{"compound": "antifluorite Rb2Se", "space_group": "Fm-3m", "system": "(110) surface, 17.2 Å film", "method": "PBE0@PBE", "ionization potential [eV]": 4.42}
{"compound": "(11-20) CuPt-type InGaP2 surface", "system": "10.0 Å thick film", "method": "rSCAN", "remark": "doubtful: it includes the strain energy of another functional's geometry", "surface energy [J/m²]": 0.72}
{"compound": "tetragonal Sc3PbC", "space_group": "P4/mmm", "system": "N_C, -1.5% biaxial strain in the (001) plane (indexed on the ordered cell), 25% N doping", "method": "DFT (PBEsol)", "density of states within about 0.4 eV of the Fermi level [states/eV per atom]": 0.514}
{"compound": "(11-20) rhombohedral Al2AsSb surface", "space_group": "R3m", "system": "4.2 Å thick film", "method": "PBEsol+D3(BJ)", "remark": "doubtful: it includes the strain energy of another functional's geometry", "surface energy [J/m²]": 0.76}
{"compound": "MoP2", "space_group": "C2/m", "system": "(100) surface, 14.9 Å film", "method": "SevenNet-l3i5 (machine-learned potential)", "surface energy [J/m²]": 1.37}
{"compound": "PbFe2SnO6", "space_group": "R3", "method": "DFT (PBEsol)", "lattice constant a [Å]": 5.386, "lattice constant c [Å]": 14.10}
{"compound": "monoclinic Nb6AsP5", "space_group": "C2", "system": "V_Nb^× (site 1 of 4), vs. pure elements, 36 atoms/cell", "method": "DFT (r2SCAN)", "remark": "doubtful: it includes the strain energy of another functional's geometry", "defect formation energy [eV]": 4.70}
{"compound": "monoclinic W3MoS4Te4", "space_group": "Pm", "system": "P_S (site 2 of 4), 1-in-8 replacement", "method": "PBE+D3(BJ)", "density of states within about 0.4 eV of the Fermi level [states/eV per atom]": 0.272}
{"compound": "(010) orthorhombic CoNiGeSi surface", "space_group": "Pmc21", "system": "17.7 Å thick film", "method": "DFT (PBEsol)", "work function [eV]": 4.40}
{"compound": "cubic Pb4TeSe3", "space_group": "Pm-3m", "system": "V_Te^×, vs. pure elements, 32 atoms/cell", "method": "DFT (LDA)", "remark": "doubtful: it includes the strain energy of another functional's geometry", "defect formation energy [eV]": 1.80}
{"compound": "(11-20) rhombohedral MgAl2N2 surface", "space_group": "R-3m", "system": "9.1 Å thick film", "method": "DFT (PBE)", "mean distance to the nearest neighbour [Å]": 1.939, "distance between the film's outermost nuclei [Å]": 7.511, "shortest distance between two atoms [Å]": 1.816}
{"compound": "trigonal WMoAl10", "space_group": "P312", "system": "In_Al (site 3 of 5), 1-in-30 replacement", "method": "DFT (PBE)", "lattice constant a [Å]": 4.942, "lattice constant c [Å]": 8.901, "mean distance from the doped site to its 12 nearest neighbours [Å]": 2.860, "change in volume per atom [%]": 1.405}
{"compound": "(110) tetragonal W4Mo3 surface", "space_group": "I4/mmm", "system": "8.9 Å thick film", "method": "DFT (r2SCAN)", "work function [eV]": 4.78}
{"compound": "(001) orthorhombic SnSi3 surface", "space_group": "Cmcm", "system": "H-capped slab of thickness 6.0 Å", "method": "DFT (r2SCAN)", "distance between the film's outermost nuclei other than H [Å]": 4.089, "shortest distance between two atoms other than H [Å]": 2.342}
{"compound": "tetragonal PtBi2", "space_group": "I4/mmm", "method": "PET-MAD-S 1.6 (machine-learned potential)", "bulk modulus [GPa]": 43}
{"compound": "(11-20) rhombohedral LiScTe2 surface", "space_group": "R3m", "system": "4.6 Å thick film", "method": "DFT (PBE)", "remark": "doubtful: it includes the strain energy of another functional's geometry", "surface energy [J/m²]": 0.07}
{"compound": "SnSi4CGe4", "space_group": "Imm2", "method": "DFT (PBE)", "lattice constant a [Å]": 3.829, "lattice constant b [Å]": 3.901, "lattice constant c [Å]": 27.63, "density [g/cm³]": 4.294, "mean distance to the nearest neighbour [Å]": 2.326, "shortest distance between two atoms [Å]": 2.111}
{"compound": "triclinic Ga5AlAs4Sb2", "space_group": "P1", "system": "Ge_Ga (site 3 of 5), 1-in-10 replacement", "method": "WC", "remark": "doubtful: it includes the strain energy of another functional's geometry", "substitution energy [eV]": 0.82}
{"compound": "orthorhombic Al3As2P", "space_group": "Cmc21", "method": "HSEsol", "remark": "doubtful: it includes the strain energy of another functional's geometry", "energy of mixing from AlP and AlAs in the P63mc structure [meV/atom]": 1.867}
{"compound": "(110) antifluorite Mg2Sn surface", "system": "11.9 Å thick film", "method": "DFT (r2SCAN)", "calculated smallest direct gap [eV]": 0.418, "measured": "bulk Mg2Sn (Fm-3m): smallest direct gap 1.2 eV"}
{"compound": "monoclinic HfVS4", "space_group": "P2/m", "system": "freestanding sheet, N = 2 layers", "method": "DFT (LDA)", "density of states within about 0.2 eV of the Fermi level [states/eV per atom]": 0.590, "spin polarisation near the Fermi level [%]": 53.64, "largest spin moment on one atom [μB]": 0.744}
{"compound": "tetragonal GaAlP2", "space_group": "P-4m2", "method": "DFT (PBEsol)", "lattice constant a [Å]": 3.858, "lattice constant c [Å]": 5.452}
{"compound": "rock-salt CsBr", "space_group": "Fm-3m", "system": "(001) surface, 14.4 Å film", "method": "DFT (r2SCAN)", "electron affinity [eV]": 0.96}
{"compound": "Ga4AlP2As3", "space_group": "I-4m2", "system": "(100) surface, 7.9 Å film", "method": "DFT (LDA)", "electron affinity [eV]": 4.26}
{"compound": "trigonal Hf2SSe3", "space_group": "P3m1", "system": "As_S, 1-in-4 replacement", "method": "r2SCAN+D3(BJ)", "remark": "doubtful", "substitution energy [eV]": 2.80}
{"compound": "Sr2Ag2AsPb", "space_group": "P-6m2", "system": "(11-20) surface, 4.7 Å film", "method": "PBE+D3(BJ)", "work function [eV]": 3.60}
{"compound": "CoAl2O4", "space_group": "Fd-3m", "system": "neutral Al-on-Co antisite, 28-atom cell", "method": "AM05", "remark": "doubtful: the moment doesn't fit the electron count, so bands are partly filled on this k-mesh", "net spin moment of the cell [μB]": 2.769, "largest spin moment on one atom [μB]": 2.086}
{"compound": "β-Si3N4", "space_group": "P63/m", "system": "(0001) surface, 7.3 Å film", "method": "HSE06@PBE", "electron affinity [eV]": 3.40, "measured": "Si3N4 (amorphous): electron affinity 2 eV"}
{"compound": "(110) tetragonal V2N surface", "space_group": "I41/amd", "system": "5.6 Å thick film", "method": "WC", "density of states within about 0.2 eV of the Fermi level [states/eV per atom]": 1.047}
{"compound": "Ba2Pb2Hf2ZrTiO12", "space_group": "Fmmm", "method": "DFT (PBE)", "hole mass (harmonic mean over directions) [m_e]": 0.565}
{"compound": "monoclinic ZrVSe2Te2", "space_group": "Pm", "system": "freestanding sheet, 1L", "method": "PBE+D3(BJ)", "remark": "doubtful", "work function [eV]": 4.82}
{"compound": "monoclinic InGa2AlO6", "space_group": "Cm", "system": "In_Ga^× (site 2 of 2), 30-atom supercell", "method": "DFT (PBE)", "mean outward shift of the defect site's first shell of neighbours [Å]": 0.147, "largest shift of a host atom [Å]": 0.178}